Compound; System; Functional; Remark; Result
amorphous Al₂O₃ with a surface OH density of 7.2 nm⁻²; "Ta atom (in C16H41N4Ta; bonded to 4 N, and to O of the surface) of reacted Ta(NtBu)(NEt2)3 (turned into C16H41N4Ta (with H2 from the slab, on O)), coverage 0.45 per nm²"; r²SCAN+rVV10; "one small patch, and a learned potential made the glass; the surface is metastable, as it has a lower form; other products may be lower"; "Ta-N bond length (min) 1.80 Å; longest Ta–N bond length 2.32 Å; bond length between adsorbate Ta and surface O 1.97 Å; height h above the top non-H atom of the adsorbate-free slab 1.6 Å"
adsorbate-free cubic-phase TaN(100) with structural distortion; "surface Ta atom (bonded to 5 N, and to C of the adsorbate; 0.5 Å below the adsorbate-free surface's top heavy atom; one of 4 alike) beside intact adsorbed MgCp2, coverage 0.65 per nm²"; r²SCAN+rVV10; "the thin slab distorts; the surface is metastable, as it has a lower form; partly dissociated, with a bond stretched by over 18%"; "Ta-N bond length (min) 2.19 Å; longest Ta–N bond length 2.32 Å; Ta–C(ads) bond length 2.28 Å"